Calculated properties

At the r2SCAN+rVV10 level, the reaction Si-N + HF → Si-F + H-N of one molecule with one Si-N bond in amorphous Si3N4 (at one 1.78 Å bond picked for a low transition state, with the attacked Si bonded to 4 N, and the leaving N to 3 Si at angles of 116° and 125° to the bond) (remark: barely checked against measurements; a learned potential made the glass; probably about 0.2 eV too low, to judge by coupled cluster on molecules; the attacked bond doesn't fully break) shows a transition-state energy (relative to the free gas and the empty glass) of 0.18 eV. According to r2SCAN+rVV10, the reaction [C4H9O3P]H* + Hf(NMe2)4 → [C4H9O3P]Hf(NMe2)3* + HNMe2 (Hf(NMe2)4 = tetrakis(dimethylamido)hafnium) at a full inhibitor layer of butylphosphonic acid (bound by BuPO3H2 + OH* → PC4H10O3* + H2O; 3.4 per nm²) on amorphous SiO<sub>2</sub> with 4.1 OH per 100 Å² of surface (cell footprint 1.45 nm²) (remark: not checked against measurements; one patch of a glass that a learned potential made; the slab has a lower form; the top may be a constrained point on the way into the layer) has a transition-state energy (relative to the separated reactants) of -0.57 eV. According to optB88-vdW//r2SCAN+rVV10, the reaction [C2H5O]* + HfCp(NMe2)3 → NMe2* + [C2H5O]Hf(C5H5)(NMe2)2 (HfCp(NMe2)3 = (cyclopentadienyl)tris(dimethylamido)hafnium) at a full inhibitor layer of ethanol (bound by EtOH → C2H5O* + ½ H2; 5.7 per nm²) on bare Ru(0001) surface (cell footprint 1.57 nm²) (remark: not checked against measurements; a lower path may exist; an inhibitor lifts off the surface, over an unknown barrier; from a constrained structure, not a true saddle) has a transition-state energy (relative to the separated reactants) of 1.03 eV and an activation barrier (from the adsorbed state) of 1.85 eV. According to rev-vdW-DF2//r2SCAN+rVV10, the reaction [C6H5N]H* + Mo(NMe2)4 → [C6H5N]Mo(NMe2)3* + HNMe2 (Mo(NMe2)4 = tetrakis(dimethylamido)molybdenum) at a full inhibitor layer of aniline (bound by aniline → C6H6N* + ½ H2; 4.5 per nm²), less one molecule per cell, on bare TiN(100) (1.78 nm² cell) (remark: not checked against measurements) has a transition-state energy (relative to the separated reactants) of 1.61 eV, an activation barrier (from the adsorbed state) of 2.29 eV, a reaction energy (from the separated reactants to the adsorbed products) of 1.11 eV and a reaction energy (from the separated reactants to the separated products) of 0.74 eV. At the optB88-vdW//r2SCAN+rVV10 level, the reaction [S]* + SiH2(NEt2)2 → NEt2* + [S]SiH2(NEt2) (SiH2(NEt2)2 = bis(diethylamino)silane) at a full inhibitor layer of butanethiol (bound by BuSH → C4H9* + S* + ½ H2; 2.7 per nm²) on bare W(110) surface (cell footprint 1.48 nm²) (remark: not checked against measurements; from a constrained structure, not a true saddle) shows a transition-state energy (relative to the separated reactants) of 1.77 eV and an activation barrier (from the adsorbed state) of 2.91 eV. According to r2SCAN+rVV10, the reaction O-H* + HfCl4 → O-HfCl3* + HCl at a full inhibitor layer of (dimethylamino)trimethylsilane (bound by SiMe3(NMe2) + H* → SiC3H9* + C2H7N; 3.9 per nm²), less one molecule per cell, on amorphous Ta2O5 with 4.7 OH per nm² (1.27 nm² cell) (remark: not checked against measurements; one patch of a glass that a learned potential made; the slab has a lower form) has a transition-state energy (relative to the separated reactants) of 0.14 eV, an activation barrier (from the adsorbed state) of 1.00 eV, a shift of the transition-state energy by the inhibitor (inhibited less uninhibited surface, each at its best site) of 1.52 eV, a reaction energy (from the separated reactants to the adsorbed products) of 0.06 eV and a reaction energy (from the separated reactants to the separated products) of -0.23 eV. According to ωB97M-V//r2SCAN+rVV10, the reaction O-H* + Ru(tmm)(CO)3 → O-Ru(CO)3(tmm·H)* (Ru(tmm)(CO)3 = tricarbonyl(trimethylenemethane)ruthenium) at a full inhibitor layer of butylphosphonic acid (bound by BuPO3H2 + OH* → PC4H10O3* + H2O; 5.4 per nm²) on amorphous Al<sub>2</sub>O<sub>3</sub> with 7.2 OH per 100 Å² of surface (cell footprint 1.11 nm²) (remark: not checked against measurements; a structure isn't fully relaxed; from a constrained structure, not a true saddle; one patch of a glass that a learned potential made; the reference layer relaxed to a lower form; the slab has a lower form) has a transition-state energy (relative to the separated reactants) of 13.14 eV, an activation barrier (from the adsorbed state) of 13.76 eV and a shift of the transition-state energy by the inhibitor (inhibited less uninhibited surface, each at its best site) of 12.49 eV. According to rev-vdW-DF2//r2SCAN+rVV10, the reaction O-[C5H13O2Si]* + HfCp(NMe2)3 → O-Hf(C5H5)(NMe2)2* + [C5H13O2Si]NMe2* (HfCp(NMe2)3 = (cyclopentadienyl)tris(dimethylamido)hafnium) at a full inhibitor layer of trimethoxy(propyl)silane (bound by Si(nPr)(OMe)3 + H* → SiC5H13O2* + CH4O; 2.5 per nm²), less one molecule per cell, on amorphous HfO2 with 6.7 OH per nm² (1.19 nm² cell) (remark: not checked against measurements; a higher saddle may lie on the way; an unconfirmed saddle; one patch of a glass that a learned potential made) has a transition-state energy (relative to the separated reactants) of 1.21 eV and an activation barrier (from the adsorbed state) of 2.14 eV.